Simulation summary

- single Nb adatom on one-layer WSe2, adsorption only, no surface reaction: PBEsol (remark: the same calculation in r2SCAN+rVV10 missed its lab check; the program warned about an electronic state) binding energy against the free atom (positive if bound) 2.25 eV
- diamond cubic Si [Fd-3m], Al on Si's site next to N on Si's site, charge -1, spin 1/2, about Cs symmetry, nucleus: Si with 3 Si at 2.33 Å, with the most spin: PBEsol on HSE06 geometries net spin on the atom (in its Voronoi cell) 0.396 electrons
- a-InGaZnO4 at a low density of 5.53 g/cm³, O atom (bonded to 2 Ga and 1 Zn; 3.64 Å from the defect) at interstitial H (charge -1; as H on metal; nearest metals Zn at 1.6 Å, Zn at 1.7 Å, In at 2.3 Å, Ga at 3.3 Å and Zn at 3.5 Å): LAK on r2SCAN geometries (remark: such values missed their lab check; a learned potential made the glass; usually not the lowest form at this charge) quadrupole coupling C_Q of ¹⁷O 5.19 MHz
- amorphous In-Ga mixed oxide with a molar In-to-Ga ratio of 1:5, Ga atom (neighbours O at 1.81, 1.84, 2.01 and 2.04 Å; nearest metal Ga at 2.82 Å; 3.49 Å from the defect) at an O vacancy (charge +1; the missing O was bonded to 3 Ga; nearest metals Ga at 1.5 Å, Ga at 1.9 Å, Ga at 2.1 Å, Ga at 3.2 Å and Ga at 3.5 Å): HSE06 on r2SCAN geometries (remark: not checked against measurements; a learned potential made the glass; this method's Ga and In couplings were 30 to 70% too small in two measured radicals; the isotropic part lacks core polarization; this form is never the stable one in HSE06) isotropic ⁶⁹Ga hyperfine coupling 89.0 MHz, principal ⁶⁹Ga hyperfine value (smallest in size) 84.0 MHz, principal ⁶⁹Ga hyperfine value (middle in size) 84.0 MHz, principal ⁶⁹Ga hyperfine value (largest in size) 99.0 MHz
- bare (111)-oriented copper surface, Mg atom (bonded to 4 C, and to 4 Cu of the surface) of intact adsorbed MgCp2, adsorbate coverage of 1.14 per nm²: r2SCAN on r2SCAN+rVV10 geometries (remark: partly dissociated, with a bond stretched by over 18%; at best metastable, as a reacted form is lower) Bader charge of Mg (ground state) 1.55 e, Bader charge of Mg (with the core hole, counting its charge) 1.34 e, adsorbate's gain of Bader electrons with the core hole (which overstates the charge transfer) 1.15
- (-111)-oriented monoclinic ZrO2 after surface hydroxylation (4.5 × 10¹⁴ OH/cm² in bridging sites), C atom (in C6H4N3; bonded to N and 2 C; one of 2 alike) of reacted benzotriazole (split into C6H4N3 (on Zr) and H (on O)), adsorbate coverage of 0.75 per nm²: r2SCAN ΔSCF on r2SCAN+rVV10 geometries (remark: not checked against measurements; other products may be lower) core-level C 1s binding-energy shift (relative to C bonded to N and 2 C in gaseous benzotriazole, 1.36, 1.39 and 1.41 Å from its heavy neighbours) -1.59 eV, initial-state part of the C 1s shift (relative to C bonded to N and 2 C in gaseous benzotriazole, 1.36, 1.39 and 1.41 Å from its heavy neighbours) -0.41 eV, final-state (screening) part of the C 1s shift (relative to C bonded to N and 2 C in gaseous benzotriazole, 1.36, 1.39 and 1.41 Å from its heavy neighbours) -1.18 eV
- gas-phase reaction Zr(iPr)4 → ZrH(iPr)3 + propene: PBE0-D3(BJ)//ωB97M-V (remark: not checked against measurements; the saddle lies below the separated products) activation enthalpy at 298 K (one step) 105.6 kJ/mol
- amorphous oxide with a metal composition of In:Ga:Zn = 1:2:1, O atom (bonded to 2 In, 1 Ga and 1 Zn; 3.96 Å from the defect) at interstitial H (charge -1; as H on metal; nearest metals Zn at 1.6 Å, In at 1.9 Å, Ga at 2.8 Å, In at 2.9 Å and In at 2.9 Å): HSE06 on r2SCAN geometries (remark: such values missed their lab check; a learned potential made the glass; usually not the lowest form at this charge) quadrupole coupling C_Q of ¹⁷O 3.04 MHz
- [MoOF(OH)3]⁻ anion in water, square pyramidal, doublet: ωB97M-V/SMD//B3LYP-D4 with 12 explicit outer waters total intrinsic atomic orbital charge on the outer waters -0.24 e
- otherwise H-covered Si(001)-2×1, with one Sb atom in the nearest like top site that isn't bonded to the site, reaction Cl* + H* → HCl(g) (recombinative desorption) at neighbouring atoms of two dimers in one row (Si-Cl and Si-H), no H on Sb, 2.36 nm² cell: RPBE//r2SCAN+rVV10 (remark: r2SCAN+rVV10 missed its lab check on barriers) activation barrier 2.69 eV, reverse barrier (from the adsorbed products) -0.18 eV, overall barrier (largest rise from any state to a later one, desorption included) 2.88 eV
- Cu2O(100) with 5.6 bridging OH/nm² (model of native copper oxide), 3-hexyne adsorbed, slab cell with a surface area of 1.43 nm²: transition-state theory on optB88-vdW//r2SCAN+rVV10 (remark: not checked against measurements) Arrhenius activation energy of molecular desorption (250 °C) 0.72 eV, log10 of the rate constant of molecular desorption in s⁻¹ (150 °C) 8.3, log10 of the rate constant of molecular desorption in s⁻¹ (250 °C) 9.9, log10 of the rate constant of molecular desorption in s⁻¹ (350 °C) 11.0, log10 of the rate constant of molecular desorption in s⁻¹ (450 °C) 11.8
- rutile TiO2 with 4 interstitial H and 1 Ti vacancy in 16 formula units, lowest arrangement found, stress-free, space group C2/m, the ideal rutile cell's axes a ≤ b, single domain at 0 K and fixed strain: r2SCAN+rVV10 with PBEsol's Born charges and ε∞ (remark: this method missed its lab check; functionals disagree on whether it's polar; undoped rutile TiO2 comes out much too soft) permittivity between fields of ±1 MV/cm (along c) 216, polarization induced by 1 MV/cm (along c) 19.02 μC/cm², energy density stored at 1 MV/cm (along c) 7.88 J/cm³
- bixbyite In2O3, substitutional Te impurity at the O site (Te_{O}), charge +2, atom: In with 4 O at 2.05 to 2.17 Å and 1 Te at 2.60 Å, 2.6 Å from the defect: r2SCAN ΔSCF (remark: such values missed their lab check, which had only other elements) core-level In 3d binding-energy shift (relative to the same site in the perfect crystal) 1.01 eV, core-level In 3d binding-energy shift (relative to the mean over In's sites in the perfect crystal) 1.02 eV, initial-state part of the In 3d shift (relative to the same site in the perfect crystal) 1.36 eV, final-state (screening) part of the In 3d shift (relative to the same site in the perfect crystal) -0.35 eV
- one additional B atom incorporated in an amorphous Ta2N matrix, mean over cells, at the highest saddle of the easiest endless path: r2SCAN (remark: a learned potential made the glass) distance from B to the nearest host atom 1.76 Å, coordination number of B 6.3
- Si2Cl6 on pristine cubic (bixbyite) Y2O3(111), coverage 0.52 per nm², reacted: split into Si2Cl4 (on O) and 2 × Cl (on Y), 2 Si-Cl bonds opened: ωB97M-V//r2SCAN+rVV10 (remark: not checked against measurements; other products may be lower) reactive adsorption energy from the gas (negative if exothermic) -7.76 eV
- cubic Ta [Im-3m, No. 229], substitutional Al (Al_{Ta}): PBEsol on r2SCAN geometries (remark: not checked against measurements) solution energy (against bulk Al) -0.19 eV
- amorphous Si3N4 surface terminated with 4.3 NH2 and 4.3 NH per nm², etch step (*N)2(*NH)SiF + H2O(g) → (*N)(*NH)SiF(OH) + *NH (H2O breaking the Si-N back bond (to *N)), 1.16 nm² slab cell, reaction at the Si with starting bonds of 1.61 Å to F and 1.70, 1.78 and 1.82 Å to N, of which the 1.82 Å one is cleaved: r2SCAN+rVV10 (remark: its edge-sharing tetrahedra may be unusually reactive; one patch of a glass that a learned potential made; one site of one small amorphous model; the surface is metastable, as it has a lower form) zero-point correction to the reaction energy (from the separated reactants to the product) 0.16 eV
- (101) face of α-cristobalite (SiO2) bearing 4.9 single silanol groups per square nanometre, ordered monolayer of the silanetriol C11H27NO3Si (O-H* + R-Si(OH)3 → O-Si(OH)2R* + H2O, R = 11-aminoundecyl), molecular coverage 4.9 nm⁻², 2 per periodic cell: r2SCAN+rVV10 on rev-vdW-DF2 geometries (remark: this kind of calculation missed its lab check; such changes were mostly too negative; the silanes aren't cross-linked) change in work function on coating (the step in the vacuum level, with no band bending) -0.52 eV
- β-ZrF4(100) bearing one additional ZrF4 unit, added Zr atom (originally bonded to 6 F) carrying 2 NH3, A = 1.54 nm² per surface cell: r2SCAN+rVV10 Bader charge of the Zr atom 2.82 e, total Bader charge of the ligands 0.27 e, outward displacement of the Zr atom -0.01 Å, length of the Zr atom's shortest bond to the surface 2.01 Å, number of the Zr atom's remaining bonds to the surface 4
- Rh(CH2CHCH2)(CO)2* ⟶ Rh(CH2CCH2)(CO)2* + H* at the Si-terminated (011) facet of RhSi (MnP structure type, lattice constants b < a < c): RPBE//rev-vdW-DF2 (remark: this method puts whole depositions too far uphill) reaction energy (each species adsorbed separately) -0.14 eV
- electron-impact fragmentation of WCl3(NH2) gas into the positive ion WCl3⁺ and the negative ion NH2⁻: ωB97M-V//ωB97X-D3(BJ) (remark: not checked against measurements; a ground state's spin is unsure) thermochemical threshold energy at 0 K 11.23 eV
- HfCp2Me2 adsorbed on TiN(111), with a full layer of O in the places of the next N, and H on one O in three, molecular adsorption, coverage 1.08 nm⁻²: rev-vdW-DF2 (remark: not checked against measurements; an idealized termination) adsorption energy (negative if bound) -0.86 eV
- gas-phase reaction e + ZrCl3(OCH2CF3) → ZrCl2(OCH2CF3)⁺ + Cl + 2e with rearrangement of the fragment ion: r2SCAN-D4//ωB97X-D3(BJ) (remark: not checked against measurements) thermochemical threshold energy at 0 K 11.75 eV
- amorphous In-Ga-Zn oxide (In:Ga:Zn = 1:3:6), O atom (bonded to 1 In and 3 Zn; 3.45 Å from the defect) at interstitial H (charge -1; as H on metal; nearest metals Ga at 1.7 Å, Zn at 1.8 Å, Ga at 2.2 Å, Ga at 2.6 Å and In at 3.5 Å): LAK on r2SCAN geometries (remark: such values missed their lab check; a learned potential made the glass; usually not the lowest form at this charge) quadrupole coupling C_Q of ¹⁷O 2.54 MHz